Calculated properties

r2SCAN gives YMgCo4 (space group No. 216) an average volume of yttrium atoms by Bader partitioning of 14.3 Å^3, an average volume of magnesium atoms by Bader partitioning of 5.9 Å^3 and an average volume of cobalt atoms by Bader partitioning of 16.6 Å^3.
r2SCAN+rVV10 gives RbAuUSe3 (space group No. 63) an average volume of rubidium atoms by Bader partitioning of 27.1 Å^3, an average volume of gold atoms by Bader partitioning of 23.7 Å^3, an average volume of uranium atoms by Bader partitioning of 20.4 Å^3 and an average volume of selenium atoms by Bader partitioning of 32.3 Å^3.
r2SCAN gives Li3Mg13 (space group No. 38) an average volume of lithium atoms by Bader partitioning of 4.3 Å^3 and an average volume of magnesium atoms by Bader partitioning of 24.5 Å^3.
r2SCAN predicts that Li2Ta3N5 (space group No. 12) has an average volume of lithium atoms by Bader partitioning of 2.8 Å^3, an average volume of tantalum atoms by Bader partitioning of 10.1 Å^3 and an average volume of nitrogen atoms by Bader partitioning of 12.7 Å^3.
r2SCAN gives La2Ag2O2TeS (space group No. 99) an average volume of silver atoms by Bader partitioning of 19.2 Å^3, an average volume of lanthanum atoms by Bader partitioning of 19.9 Å^3, an average volume of oxygen atoms by Bader partitioning of 13.4 Å^3, an average volume of tellurium atoms by Bader partitioning of 34.8 Å^3 and an average volume of sulfur atoms by Bader partitioning of 24.7 Å^3.
r2SCAN predicts that YAg3Pd4O12 (space group No. 204) has an average volume of silver atoms by Bader partitioning of 14.6 Å^3, an average volume of yttrium atoms by Bader partitioning of 12.2 Å^3, an average volume of palladium atoms by Bader partitioning of 11.3 Å^3 and an average volume of oxygen atoms by Bader partitioning of 10.4 Å^3.
r2SCAN gives LaY3Cu2 (space group No. 123) an average volume of lanthanum atoms by Bader partitioning of 39.0 Å^3, an average volume of yttrium atoms by Bader partitioning of 20.3 Å^3 and an average volume of copper atoms by Bader partitioning of 27.0 Å^3.
r2SCAN gives Mg16TiAl12 (space group No. 217) an average volume of magnesium atoms by Bader partitioning of 8.1 Å^3, an average volume of titanium atoms by Bader partitioning of 16.0 Å^3 and an average volume of aluminum atoms by Bader partitioning of 34.7 Å^3.
r2SCAN gives Mn3Au5 (space group C2/m) an average volume of manganese atoms by Bader partitioning of 11.3 Å^3 and an average volume of gold atoms by Bader partitioning of 20.1 Å^3.
r2SCAN+rVV10 gives CsCdPuTe3 (space group No. 63) an average volume of cesium atoms by Bader partitioning of 39.6 Å^3, an average volume of cadmium atoms by Bader partitioning of 22.6 Å^3, an average volume of plutonium atoms by Bader partitioning of 23.2 Å^3 and an average volume of tellurium atoms by Bader partitioning of 47.3 Å^3.
r2SCAN predicts that tetragonal Fe2B (space group I4/mcm) has an average volume of iron atoms by Bader partitioning of 9.7 Å^3 and an average volume of boron atoms by Bader partitioning of 8.1 Å^3.
r2SCAN+U predicts that Sr4LaTi5O15 (space group No. 12) has an average volume of strontium atoms by Bader partitioning of 15.7 Å^3, an average volume of lanthanum atoms by Bader partitioning of 17.6 Å^3, an average volume of titanium atoms by Bader partitioning of 6.7 Å^3 and an average volume of oxygen atoms by Bader partitioning of 12.5 Å^3.
r2SCAN+rVV10 predicts that Sr3YTe4 (space group No. 65) has an average volume of strontium atoms by Bader partitioning of 20.2 Å^3, an average volume of yttrium atoms by Bader partitioning of 18.1 Å^3 and an average volume of tellurium atoms by Bader partitioning of 49.1 Å^3.
r2SCAN gives Sr2FeCrAsO3 (space group P4/nmm) an average volume of strontium atoms by Bader partitioning of 16.5 Å^3, an average volume of iron atoms by Bader partitioning of 13.1 Å^3, an average volume of chromium atoms by Bader partitioning of 8.5 Å^3, an average volume of arsenic atoms by Bader partitioning of 26.4 Å^3 and an average volume of oxygen atoms by Bader partitioning of 13.7 Å^3.
r2SCAN+rVV10 predicts that NaTl3Ga2I6 (space group No. 12) has an average volume of sodium atoms by Bader partitioning of 10.4 Å^3, an average volume of thallium atoms by Bader partitioning of 33.4 Å^3, an average volume of gallium atoms by Bader partitioning of 24.8 Å^3 and an average volume of iodine atoms by Bader partitioning of 49.0 Å^3.
r2SCAN gives Gd2Ti2O7 (space group Fd-3m) an average volume of gadolinium atoms by Bader partitioning of 14.1 Å^3, an average volume of titanium atoms by Bader partitioning of 6.8 Å^3 and an average volume of oxygen atoms by Bader partitioning of 12.9 Å^3.